Simulation summary

Compound & Symmetry & System & Theory & Remark & Surface energy [J/m²] & measured \\
\hline
MnP-type zirconium monotelluride & Pnma & (001) surface, thickness t = 14.0 Å & PET-OMAD-S (machine-learned potential) & - & 1.09 & - \\
MoN & P63/mmc & (10-10) surface, 4.9 Å film & GGA-PBE & - & 1.81 & - \\
Au5Ag & C2/m & (110) surface, 10.9 Å film & GGA-PBEsol & - & 1.30 & - \\
Cd5S4Se & Imm2 & (100) surface, 4.2 Å film & MACE-MPA-0 (machine-learned potential) & - & 0.24 & - \\
delafossite PdCoO2 & - & (11-20) surface, thickness t = 4.2 Å & LDA & - & 2.06 & - \\
HfO2 & Pca21 & (100) surface, 10.4 Å film & MACE-MPA-0 (machine-learned potential) & - & 1.05 & - \\
ZrSiO4 & I41/amd & (110) surface, 4.7 Å film & GGA-PBE & - & 1.11 & - \\
rhombohedral Hg2AsI & R3m & (11-20) surface, thickness t = 8.9 Å & PET-OMat-S (machine-learned potential) & - & 0.02 & - \\
theta-tantalum nitride & - & (11-20) surface, thickness t = 8.9 Å & WC & doubtful: it includes the strain energy of another functional's geometry & 3.57 & - \\
tetragonal La2Ni2In & P4/mbm & (100) surface, thickness t = 7.5 Å & r²SCAN & doubtful: it includes the strain energy of another functional's geometry & 1.08 & - \\
hexagonal LaCl3 & P63/m & (0001) surface, 8.8 Å film & GGA-PBE & - & 0.27 & - \\
AuCu3-type YSn3 & Pm-3m & (111) surface, thickness t = 8.0 Å & PET-MAD-S 1.6 (machine-learned potential) & - & 0.50 & - \\
rhombohedral In2GaAl2Sb5 & R3m & (11-20) surface, thickness t = 4.5 Å & GGA-PBE & - & 0.34 & - \\
monoclinic Ni3In2Bi2 & C2/m & (001) surface, thickness t = 10.5 Å & r²SCAN & - & 0.56 & - \\
CuPt-ordered InP0.5As0.5 & - & (11-20) surface, thickness t = 6.3 Å & PET-OMat-S (machine-learned potential) & - & 0.53 & - \\
cubic molybdenum & Im-3m & (110) surface, thickness t = 11.1 Å & MACE-MPA-0 (machine-learned potential) & - & 2.77 & Mo (bcc, Im-3m): mean surface energy = 2.2 J/m² \\
SiO2 & I-4 & (110) surface, 18.5 Å film & LDA & - & 1.84 & SiO2 (amorphous): mean surface energy = 0.26 J/m² (siloxane (Si-O-Si) surface) \\
lautite (CuAsS) & Pnma & (100) surface, 17.1 Å film & GGA-PBE & - & 0.33 & - \\
ferrite (iron) & - & (110) surface, thickness t = 4.0 Å & PW91 & - & 2.44 & Fe (Im-3m): mean surface energy = 1.95 J/m² \\
trigonal GaBP2 & P3m1 & (11-20) surface, thickness t = 3.5 Å & PET-OMAD-S (machine-learned potential) & - & 0.62 & - \\
hexagonal close-packed lead & - & (0001) surface, thickness t = 5.8 Å & LDA & - & 0.36 & Pb (Fm-3m): mean surface energy = 0.56 J/m² (generally measured just below melting point) \\
orthorhombic Fe2AlB2 & Cmmm & (100) surface, thickness t = 8.7 Å & r²SCAN & doubtful: it includes the strain energy of another functional's geometry & 3.24 & - \\
rutile (titanium dioxide) & - & (100) surface, thickness t = 9.2 Å & GGA-PBEsol & - & 0.81 & TiO2 (rutile, P42/mnm): mean surface energy = 2.2 J/m² (calorimetry) \\
Li2ScAg2 & C2/m & (110) surface, 6.9 Å film & GGA-PBEsol & - & 1.04 & - \\